Calculated properties

Q: What does PBEsol on rescaled r2SCAN geometries give for a free-standing 0.66 nm thick (111) film of rhodium metal [Fm-3m] (3 atomic layers, with 8 N atoms/nm² adsorbed in an ordered layer on the top face) (remark: functionals differ widely on its moments)?
A: The largest atomic moment, m_max is 0.00 μ_B.

Q: What does transition-state theory on HSE06-D3(BJ)//r2SCAN+rVV10 give for the etch step (*Ge)2GeCl2 + HCl(g) → (*Ge)GeCl3 + *GeH (HCl breaking the Ge-Ge back bond; once the site has reacted with 1 Cl2) on germanium (100)-(2×1) with a single chlorine on each dimer atom (1.28 nm² cell) (remark: r2SCAN+rVV10 missed its lab check on barriers; a lower path may exist; includes the strain of a crowded layer)?
A: The log10(rate/s⁻¹) per free site, from the gas at 1 Torr and 25 °C is -13.7, the log10(rate/s⁻¹) per free site, from the gas at 1 Torr and 250 °C is -6.4, the log10(rate/s⁻¹) per free site, from the gas at 1 Torr and 600 °C is -2.3, the log10(k/s⁻¹) from the adsorbed state at 25 °C is -7.3 and the log10(k/s⁻¹) from the adsorbed state at 250 °C is 0.9.

Q: What does HSE06+rVV10 on r2SCAN+rVV10 geometries give for one Fe atom on freestanding graphene containing a 55-77 Stone-Wales defect (remark: the same calculation in r2SCAN+rVV10 missed its lab check)?
A: The depth of the deepest binding site below the free-atom energy (positive if bound) is 0.93 eV, the ETS − E_free atom for penetration through the sheet is 3.17 eV, the energy change from an adatom on the pristine sheet to the most stable site is -0.79 eV and the energy relative to an adatom on the pristine sheet at the transition state for passing through is 3.31 eV.

Task: estimate the r2SCAN ΔSCF on r2SCAN+rVV10 geometries result for a Br atom (bonded to Hf) of intact adsorbed HfBr4 on hydroxylated monoclinic HfO2(-111), with 2.3 terminal OH and 2.3 bridging OH per nm² (coverage 0.76 per nm²) (remark: its lab check passed, but had no case like this; at best metastable, as a reacted form is lower; a bond of the surface opens).
Answer: Br 3d5/2 core-level binding energy (CLBE, from the surface's pre-adsorption vacuum level, aligned to one measured peak) 73.54 eV

Task: estimate the DFT (r2SCAN) result for the (Al_Ga + Al_Ga) complex in IGZO [P2/m] (Ga and Zn ordered in rows, charge 0).
Answer: Ga Bader charge averaged over 2 atoms located 3.5 Å from the center of the defect 1.92 e, QTAIM charge of a single O atom 3.5 Å away from the defect centre -1.30 e and Zn Bader charge averaged over 2 atoms located 4.3 Å from the center of the defect 1.33 e

Task: estimate the HSE06 ΔSCF on r2SCAN+rVV10 geometries result for a Cl atom (bonded to Si of the surface; one of 3 alike) of reacted AlCl3 (split into Al (on N) and 3 × Cl (on Si)) on clean β-Si3N4(0001) slab (coverage 0.67 per nm²) (remark: not checked against measurements; the surface is metastable, as it has a lower form; other products may be lower).
Answer: chemical shift ΔEb of the chlorine 2p3/2 binding energy relative to chlorine bonded to aluminum in AlCl3 vapour -1.36 eV

Q: What does DFT (r2SCAN) give for an O atom (neighbours Ga at 1.78 Å (which has 3 O), Ga at 1.92 Å (5 O), Ga at 1.94 Å (5 O); 3.02 Å from the defect) at an O vacancy holding one H (charge 0; as H on metal; the missing O was bonded to 3 Ga; nearest metals Ga at 1.1 Å, Ga at 1.8 Å, Ga at 3.0 Å, Ga at 3.5 Å and Ga at 3.7 Å) in amorphous Ga2O3 (remark: a learned potential made the glass; this form is never the stable one in HSE06)?
A: The s-orbital spin population in the atom's PAW sphere is 0.005 electrons and the p-projected spin density integrated over the atomic PAW sphere is 0.070 electrons.

Task: estimate the r2SCAN+rVV10 result for F2 on AlN(0001) terminated by a 3:1 mix of NH2 and NH3 on the top Al atoms (coverage 1.00 per nm², reacted: split into HF (with H from the surface, unbound) and F (on Al), 1 F-F bond opened) (remark: not checked against measurements; the slab has an unscreened polarization field).
Answer: ΔE_ads, reactive, from the gas phase (exothermic < 0) -5.43 eV

Q: What does PBE0-D3(BJ)//ωB97X-D3(BJ) give for the gas-phase electron-impact dissociative ionization e + SnH3(OH) → SnH2(OH)⁺ + H + 2e (remark: not checked against measurements)?
A: The thermochemical onset at 0 K is 10.51 eV.

Task: estimate the optB88-vdW result for SiMe2Cl2 adsorbed on bare C54-TiSi2(001) (coverage 0.64 per nm², intact) (remark: the thin slab distorts; the surface is metastable, as it has a lower form; at best metastable, as a reacted form is lower in r2SCAN+rVV10).
Answer: d_min(Cl_ads-Ti_surf) 2.78 Å

Q: What does HSE06 ΔSCF on r2SCAN+rVV10 geometries give for an O atom (bonded to C, and to Al of the surface; one of 3 alike) of intact adsorbed W(CO)6 on bare α-Al2O3(0001) (coverage 0.73 per nm²) (remark: its lab check passed, but had no case like this; less sure, as electrons probably drifted into a level that the hole pulls down)?
A: The O 1s core-level binding energy (CLBE, from the surface's pre-adsorption vacuum level, aligned to one measured peak) is 540.72 eV and the binding energy offset of the oxygen 1s photoemission peak from the substrate's own peak is 5.48 eV.

Q: What does BEEF-vdW on rev-vdW-DF2 geometries give for an ordered monolayer of the phosphonic acid C2H7O3P (R-PO(OH)2 → RPO3H* + ½ H2, R = ethyl) on Cu(100) (clean surface) (5.26 molecules per nm², 2 per cell) (remark: not checked against measurements)?
A: The substrate work function before coating is 4.74 eV.

Q: What does PBEsol on HSE06 geometries give for an N dangling bond (backed by two Si) (charge +1; 1.1 Å into the amorphous Si3N4 from the interface; nearest its centre are N at 0.0 Å, N at 1.7 Å and Si at 1.7 Å) in a stack of SiO2-on-Si3N4 structure (model no. 2) (remark: atoms' shifts narrowly missed their lab check; one small model of the interface)?
A: The initial-state ΔBE(N 1s) due to the defect (single atom, highest ΔBE of 3 site types 3.1 Å from defect center) is 1.23 eV, the defect-induced initial-state O 1s CLS of a single atom at 3.6 Å from the centre of the defect is 0.28 eV, the defect-induced initial-state Si 2p CLS of a single atom at 4.0 Å from the centre of the defect is 0.86 eV, the defect-induced initial-state O 1s CLS of a single atom at 4.1 Å from the centre of the defect is 0.31 eV, the defect-induced initial-state N 1s CLS of a single atom at 4.1 Å from the centre of the defect is 0.23 eV and the defect-induced initial-state Si 2p CLS of a single atom at 4.1 Å from the centre of the defect is 0.65 eV.

Task: estimate the transition-state theory on rev-vdW-DF2//r2SCAN+rVV10 result for the reaction SiH2Cl* → SiH2* + Cl* (decomposition of an adsorbed fragment; the group's Cl moves to a surface Si atom that is three or more bonds from its site, and its Si atom bonds to a surface Si atom that is two bonds from its site) at the two atoms of one dimer (Si-SiH2Cl and Si-Cl) on otherwise clean Si (001)-2×1 surface with −3.0% in-plane lattice strain (2.22 nm² cell) (remark: r2SCAN+rVV10 missed its lab check on barriers; a state with two lone dangling bonds may have a lower, spin-polarized form).
Answer: log10 of k in 1/s for the activated step at a temperature of 400 °C 8.3, log10 of k in 1/s for the activated step at a temperature of 600 °C 9.1, log10 of k in 1/s for the activated step at a temperature of 800 °C 9.6 and log10 of k in 1/s for the activated step at a temperature of 1000 °C 9.9

Q: What does scalar-relativistic r2SCAN give for an isolated pair of neutral Co and Ag atoms (lowest electronic state found)?
A: The energy difference ΔE between the second-lowest and lowest electronic configurations found at a separation of 1 Å is 0.09 eV, the energy difference ΔE between the second-lowest and lowest electronic configurations found at a separation of 1.1 Å is 0.21 eV, the energy difference ΔE between the second-lowest and lowest electronic configurations found at a separation of 1.2 Å is 0.27 eV, the energy difference ΔE between the second-lowest and lowest electronic configurations found at a separation of 1.3 Å is 0.37 eV, the energy difference ΔE between the second-lowest and lowest electronic configurations found at a separation of 1.4 Å is 0.24 eV and the energy difference ΔE between the second-lowest and lowest electronic configurations found at a separation of 1.5 Å is 0.19 eV.

Q: What does DFT (r2SCAN) give for an O atom (bonded to 2 Ga and 1 Zn; 3.83 Å from the defect) at an O vacancy holding one H (charge -1; as H on metal; the missing O was bonded to 1 Ga and 3 Zn; nearest metals Ga at 1.6 Å, Zn at 1.6 Å, Ga at 2.0 Å, Ga at 3.2 Å and Ga at 3.3 Å) in amorphous In-Ga-Zn oxide (In:Ga:Zn = 1:3:2) (remark: such values missed their lab check; a learned potential made the glass; it may ionize in a larger cell; metals trap two of the electrons, and in HSE06 such forms are almost never as stable as charge +1)?
A: The ¹⁷O NMR quadrupolar coupling parameter C_Q is 4.86 MHz and the quadrupolar asymmetry is 0.70.

Task: estimate the r2SCAN+rVV10 result for polar orthorhombic HfO2 (space group 29) with a cation-site Si fraction of 6.25% ((001) film at -2% biaxial strain, one quasi-random Hf30Si2O64 cell, uniform polarization reversal with oxygen crossing the cation planes, through Pbcm).
Answer: volume per cation at the transition state 31.70 Å³ and computed energy band gap (at the transition state) 4.58 eV

Task: estimate the PBE0-D3(BJ)//ωB97X-D3(BJ) result for gaseous ScH2(NH2) (name: amidodihydridoscandium) (remark: not checked against measurements).
Answer: vertical ionisation energy (VIE) 9.28 eV, adiabatic ionisation energy to the rearranged cation 6.80 eV, vertical electron affinity (VEA) 0.35 eV, adiabatic EA 0.57 eV and negative-ion vertical detachment energy 0.73 eV

Q: What does r2SCAN on r2SCAN+rVV10 geometries give for Sr-for-Hf substitution at the (100)-plane 180° ferroelectric domain wall in o-phase (Pca2_1) HfO2 (with the tetragonal pattern reversed and the polar layers in register, charge -2, defect at (0, 0, 0) of the non-polar parent's cell, one defect per 51 Å² of wall, wall moving with oxygen crossing the cation plane) (remark: not checked against measurements; uncorrected for its images' field, which can attract the wall)?
A: The easier-direction activation barrier for a domain-wall step across the defect is 0.093 eV, the migration barrier for the domain-wall step through the defect, harder direction is 0.353 eV, the overall DW propagation barrier across the defect site (easier direction) is 0.477 eV and the overall activation energy for the domain wall to cross the defect, harder direction is 0.534 eV.

Q: What does RPBE//rev-vdW-DF2 give for CHCHCHCHCH on Mo(110) (remark: the same calculation in rev-vdW-DF2 missed its lab check)?
A: The formation energy referenced to gas-phase CH4 and H2 is 4.87 eV.

Task: estimate the r2SCAN+rVV10 on rescaled rev-vdW-DF2 geometries result for a substitutional Mn impurity at a lattice site 4.4 Å beneath the (110) surface of W (remark: the same calculation in rev-vdW-DF2 missed its lab check on pure metals).
Answer: substitutional defect formation energy E_f (μ_Mn from the isolated atom, μ_W from the elemental solid) -2.87 eV

Q: What does PBEsol on r2SCAN+rVV10 geometries give for a free-standing (101)-oriented anatase TiO2 film (I41/amd, 4 cation layers thick) (2×1 cell, with 1 × (O replaced by 2 F) on each face per 39 Å² cell) (remark: not checked against measurements)?
A: The specific surface energy (mean of both faces, relative to the crystal and free HF and H2O at 0 K) is 0.04 J m⁻², the reaction energy relative to the bare film per O replaced by 2 F, consuming HF and releasing H2O (negative if favorable) is -1.304 eV and the size of the vacuum-level shift from one face to the other is 0.00 eV.

Task: estimate the ωB97M-V/C-PCM//B3LYP-D4 result for the aqueous cleavage of the Si-Si bond of SiH2-SiH2 in the ring SiH2(SiH2)3 (a cluster model of amorphous silicon) by HF2⁻ (3 further explicit waters, etchant at 1 mol/L, associative path) (remark: this method missed its lab check; the change with temperature is unreliable).
Answer: log10(k_Eyring/s⁻¹) per bond at 80 °C with 1 mol/L etchant 3.2

Task: estimate the BEEF-vdW on rescaled rev-vdW-DF2 geometries result for Ru_Al in Al3Ta(110) (Al termination, depth 4.0 Å) (remark: the same calculation in rev-vdW-DF2 missed its lab check on pure metals).
Answer: substitution energy E_sub (Ru on the Al site, elemental solid reference states) 1.15 eV